Computed values

| Compound | Symmetry | Case | Theory | Remark | Result |
|---|---|---|---|---|---|
| Cu3Au-type PdCu₃ | - | substitutional Ge on the Cu site, 1 in 24 | r2SCAN | - | average DOS within approximately ±0.4 eV of the Fermi level 0.283 states/eV per atom |
| Zn3MoN4 | Pmn21 | Si substituting for N (site 2 of 3), 1 in 16 | N12 | - | net spin magnetisation per cell 1 μ_B; largest on-site spin moment 0.160 μ_B |
| tetragonal CuInSn₂ | P4/mmm | neutral Cu monovacancy, 32-atom cell | r2SCAN | - | average outward movement of the atoms coordinating the defect site -0.030 Å; greatest distance moved by any host atom 0.058 Å |
| monoclinic W₃MoSSe₇ | Pm | - | r2SCAN | - | calculated largest gap near E_F 1.059 eV; calculated E_gap (HOMO-LUMO) 1.059 eV |
| rhombohedral HfSHBr | R3m | - | r2SCAN+D3(BJ) | - | hole conductivity effective mass (directional harmonic mean) 0.945 mₑ |
| FeSi-type PtAl | - | substitutional Co on the Pt site, 1 in 32 | HSE06 | doubtful | average DOS within approximately ±0.4 eV of the Fermi level 0.186 states/eV per atom |
| SrSnO3 | Imma | Ce substituting for Sr, 25% Ce | PBEsol+SOC | doubtful: the moment doesn't fit the electron count, so bands are partly filled on this k-mesh | net spin magnetisation per cell 0.911 μ_B; largest on-site spin moment 0.869 μ_B; maximum absolute local orbital moment 0.710 μ_B |
| LaPdIn₂ | - | (001) slab, about 11 Å thick, with Cd for the outermost In | rev-vdW-DF2 | doubtful | average DOS within approximately ±0.2 eV of the Fermi level 0.667 states/eV per atom |
| zircon-type ScVO₄ | I4₁/amd | - | HSE06 | - | formation energy -3.05 eV atom⁻¹ |
| monoclinic Ti₄C₃As | C2/m | - | r2SCAN | - | cell volume per atom 11.8 A^3/atom |
| rhombohedral La₂Co₃Ir | R3̄m | - | rMS-RPBEl | - | average DOS within approximately ±0.4 eV of the Fermi level 1.247 states/eV per atom |
| monoclinic CuGaSTe | Cc | - | HSE06 | - | unit cell dimension a 8.070 Å; lattice parameter b 8.072 Å; c-axis lattice parameter 6.842 Å; calculated density 5.322 g cm⁻³; mean nearest-neighbor separation 2.391 Å; conventional unit-cell parameter β 124.9 degrees |